Computed values

1. vacant O site with nitrogen introduced, located close to where amorphous Al2O3 meets the (001) face of bixbyite In2O3, 5.2 Å from interface 1 on the amorphous Al2O3 side: HISS (remark: one site in one model; a metastable level in HSE06; includes a wider rearrangement of the stack; the same calculation in HSE06 missed its lab check) ε(+1/0) relative to the valence band maximum of bixbyite In2O3 2.50 eV